We ran DFT (r2SCAN) on a (101)-oriented surface of GdFe2Si2 (space group I4/mmm, tetragonal) (terminated by Fe over Si) and found that its vacuum work function is 4.4 eV.
When a (131)-oriented surface of Sc5Se6 (space group C2/m, monoclinic) (terminated by Sc5Se6 over Sc5Se6) is calculated with DFT (r2SCAN), the vacuum work function is 3.3 eV.
When a (110)-oriented surface of Ta2Co2AlSb (space group I-42d, tetragonal) (terminated by Ta2Co2AlSb over Ta2Co2AlSb) is calculated with DFT (r2SCAN), the vacuum work function is 4.3 eV.
When a (100)-oriented surface of A15 Zr3Au (space group Pm-3n, cubic) (terminated by Zr over Zr2Au) is calculated with DFT (r2SCAN), the vacuum work function is 3.3 eV.